Crystal  System  Functional  Remark  Result
acid-hydrolytic rupture of the Si–N linkage of SiF3-N(SiH3)2 (a molecular model of silicon nitride) by H3O⁺ in aqueous media  2 additional explicit H₂O, etchant at 1 mol L⁻¹, associative reaction path  LC-ωPBE-D3(BJ)/SMD//B3LYP-D4  this method missed its lab check; in ωB97M-V/SMD it lies below a neighboring minimum, so is no barrier from that side  Gibbs energy of the third transition state relative to the separated reactants (H transfer, 25 °C) 29.8 kJ/mol
dissociation of adsorbed SiI3OCH(CH3)2 into adsorbed CH3CH(CH3)O and SiI3 on Si/Ti-terminated C54-TiSi2(131) (axis setting a < b < c)  -  optB88-vdW//rev-vdW-DF2  the same calculation in rev-vdW-DF2 missed its lab check; it probably has a faster way to split  energy of the transition state relative to the gas-phase reactant -2.48 eV